First-principles data

the antimony dopant replacing silicon at site 4 of atomic plane 5 (coordinated by 4 Si) at the interface between silicon and amorphous Ti0.50Si0.50, sample 14 was studied in PET-MAD (a learned potential, unrelaxed), where its ΔE_seg (bulk reference) equals -0.216 eV.
Within PET-MAD (a learned potential, unrelaxed), the amorphous Ti0.50(Si,Ge)0.50 contact to Si0.5Ge0.5 with Si replaced by As at film site 6 (neighbouring atoms 2 Ti, 2 Ge and 1 Si, wide sample 6) is found to have a ΔE_seg (bulk reference) of -0.762 eV.
Ga substituting for Ge in plane 3 (site 4, 2 Ge and 2 Si neighbors) at the a-Ti0.50(Si,Ge)0.50/Si0.5Ge0.5 interface, sample 1 was studied in PET-MAD (a learned potential, unrelaxed), where its ΔE_seg (bulk reference) equals -0.0716 eV.
the C-doped a-Ti0.50(Si,Ge)0.50/Si0.5Ge0.5 interface (sample 17, dopant on Si site 1 in layer 1, coordination 1 Ti + 1 Ge + 3 Si) was studied in HSE06+SOC, where its ΔE_seg (bulk reference) equals -0.633 eV and its change in electron Schottky barrier height equals 0.236 eV.
sample 4 of Si0.5Ge0.5 contacted by amorphous Ti0.33(Si,Ge)0.67 with the Si atom at site 2 of plane 3 (adjacent to 1 Ge and 3 Si) replaced by Se was studied in HSE06 (VASP, unrelaxed), where its ΔE_seg (bulk reference) equals -0.246 eV and its change in electron Schottky barrier height equals -0.292 eV.
sample 11 of the Si/amorphous Ti0.50Si0.50 junction with Si replaced by P at site 11 of the film (neighbour shell of 4 Ti and 4 Si) was studied in r2SCAN (VASP, relaxed), where its ΔE_seg (bulk reference) equals -0.396 eV, its change in electron Schottky barrier height equals -0.0018 eV and its excess volume introduced by the dopant equals -1.21 Å³.
Within r2SCAN (VASP, relaxed), a-Ti0.50Si0.50/Si (wide contact sample 9, dopant: In_Si, plane 4, site 8, NN: 4 Si) is found to have a ΔE_seg (bulk reference) of -0.658 eV, a change in electron Schottky barrier height of 0.329 eV and an excess volume introduced by the dopant of 8.48 Å³.
the Sn-doped a-Ti0.50(Si,Ge)0.50/Si0.5Ge0.5 contact (wide-cell sample 2, dopant on Ge site 8 in plane 5, with 1 Ge and 3 Si neighbors) was studied in HSE06+SOC, where its ΔE_seg (bulk reference) equals -0.0231 eV and its change in electron Schottky barrier height equals -0.000363 eV.
Within PET-MAD (a learned potential, unrelaxed), As for Si in the film (site 1, with 2 Ti and 4 Si as neighbours) at a contact of amorphous Ti0.50Si0.50 on Si, wide sample 4 is found to have a ΔE_seg (bulk reference) of -0.226 eV.
Within r2SCAN (VASP, relaxed, force limit: 0.01), sample 7 of the Si/amorphous Ti0.50Si0.50 junction with Si replaced by Se at site 8 of the film (neighbour shell of 8 Ti and 1 Si) is found to have a ΔE_seg (bulk reference) of -1.73 eV, a change in electron Schottky barrier height of -0.0201 eV and an excess volume introduced by the dopant of 1.75 Å³.
Within HSE06+SOC, S substituting for Si in the film (site 10, 5 Ti and 3 Si neighbors) of the amorphous Ti0.50Si0.50/Si contact (wide sample 6) is found to have a ΔE_seg (bulk reference) of -2.49 eV and a change in electron Schottky barrier height of 0.0135 eV.
Within r2SCAN (our DFT code, on VASP's structure), P in a void of the film (site 1, with 1 Ti, 2 Ge and 4 Si as neighbours) at a contact of amorphous Ti0.50(Si,Ge)0.50 on Si0.5Ge0.5, sample 14 is found to have a ΔE_seg (bulk reference) of 1.01 eV and a change in electron Schottky barrier height of 0.0202 eV.
an amorphous Ti0.50(Si,Ge)0.50 contact on Si0.5Ge0.5 (sample 20) with the Ge atom at site 3 of layer 1 (coordinated to 1 Ti, 2 Ge and 1 Si) replaced by S was studied in PET-MAD (a learned potential, unrelaxed), where its ΔE_seg (bulk reference) equals -1.43 eV.
Ga for Si in plane 3 (site 1, with 4 Si as neighbours) at a contact of amorphous Zr0.50Si0.50 on Si, sample 3 was studied in HSE06+SOC, where its ΔE_seg (bulk reference) equals -0.723 eV and its change in electron Schottky barrier height equals 0.556 eV.
Within HSE06+SOC, B_Ge on the film side of the a-Ti0.50(Si,Ge)0.50/Si0.5Ge0.5 contact (wide sample 3, site 3, neighbors: 4 Ti + 3 Si) is found to have a ΔE_seg (bulk reference) of -1.22 eV and a change in electron Schottky barrier height of -0.0623 eV.
Within PET-MAD (a learned potential, unrelaxed), Sn-doped a-Zr0.50Si0.50/Si contact sample 2 (dopant on Si site 3, layer 2, coordination: 2 Zr + 4 Si) is found to have a ΔE_seg (bulk reference) of 0.136 eV.
the Al_Ge substitutional defect with 3 Ti, 1 Ge and 2 Si neighbours in the a-Ti0.33(Si,Ge)0.67 contact layer on Si0.5Ge0.5 (site 6 of sample 3) was studied in r2SCAN (VASP, relaxed), where its ΔE_seg (bulk reference) equals -0.687 eV, its change in electron Schottky barrier height equals 0.0602 eV and its excess volume introduced by the dopant equals -1.38 Å³.
Within HSE06+SOC, Sb_Ge at film site 4 of the a-Ti0.50(Si,Ge)0.50/Si0.5Ge0.5 contact (wide sample 8, neighbors: 1 Ti, 3 Ge, 1 Si) is found to have a ΔE_seg (bulk reference) of -1.54 eV and a change in electron Schottky barrier height of -0.063 eV.
Within PET-MAD (a learned potential, unrelaxed), sample 6 of the Si/amorphous Ti0.50Si0.50 junction with Si replaced by Ga at site 3 of the film (neighbour shell of 6 Ti and 2 Si) is found to have a ΔE_seg (bulk reference) of -0.0221 eV.
In_Ge in the film at the a-Ti0.50(Si,Ge)0.50/Si0.5Ge0.5 interface (sample 17, site 1, neighbors: 3 Ge, 1 Si) was studied in PET-MAD (a learned potential, unrelaxed), where its ΔE_seg (bulk reference) equals -0.57 eV.
P for Si in the film (site 4, with 6 Ni as neighbours) at a contact of amorphous Ni0.50Si0.50 on Si, sample 2 was studied in HSE06+SOC, where its ΔE_seg (bulk reference) equals -0.344 eV and its change in electron Schottky barrier height equals -0.0388 eV.
Within HSE06+SOC, sample 23 of the Si/amorphous Ti0.50Si0.50 junction with Si replaced by Sn at site 3 of the film (neighbour shell of 5 Ti and 2 Si) is found to have a ΔE_seg (bulk reference) of -0.384 eV and a change in electron Schottky barrier height of -0.0683 eV.
Sb-doped a-Pt0.50Si0.50/Si contact sample 2 (dopant on Si site 1, layer 1, coordination: 2 Pt + 2 Si) was studied in r2SCAN (VASP, relaxed, k points: 4, spin orbit: False), where its ΔE_seg (bulk reference) equals -0.836 eV, its change in electron Schottky barrier height equals -0.103 eV and its excess volume introduced by the dopant equals 14.0 Å³.
sample 17 of the Si/amorphous Ti0.50Si0.50 junction with Si replaced by B at site 10 of the film (neighbour shell of 6 Ti and 1 Si) was studied in r2SCAN (VASP, relaxed), where its ΔE_seg (bulk reference) equals -0.662 eV, its change in electron Schottky barrier height equals 0.0113 eV and its excess volume introduced by the dopant equals -7.74 Å³.